Computed values

compound	symmetry	system	theory	remark	result
BiMg3Y4	R-3m, no. 166	-	WC	-	calculated bandgap energy 0.00 eV
CaPt2 (10-10)	P6_3/mmc, no. 194	4.6 Å thick layer	HSE	doubtful	WF 3.17 eV
Al2NiTa (110)	P4/mmm, no. 123	10.0 Å thick layer	r²SCAN+rVV10	-	E_surf 2.26 J/m2
Mg6Pd5Sn (010)	Immm, no. 71	10.0 Å thick layer	HSE	-	WF 3.28 eV
Pd12PtSn3	P4/mmm, no. 123	Ni_Pd (site 2 of 5), 1 in every 24 substituted	r²SCAN	-	calculated highest occupied to lowest unoccupied eigenvalue gap 0.000 eV
CoCrO4 (110)	Cmcm, no. 63	13.4 Å thick layer	HSE	-	E_surf 1.54 J/m2
LaCoAl	Pbcm	(100) surface, 5.6 Å film	HSE	-	WF 2.17 eV
ordered WTe0.75Se2.25	P1, no. 1	-	HSE	-	calculated bandgap energy 0.00 eV